DFT results

With GGA-PBEsol, we obtain for orthorhombic Cu<sub>4</sub>FeV [Cmmm] (remark: doubtful) a polycrystalline P-wave velocity of 5.488 km s⁻¹, a polycrystalline transverse sound velocity of 2.881 km s⁻¹ and an elastic Debye temperature θ<sub>D</sub> of 426.5 K.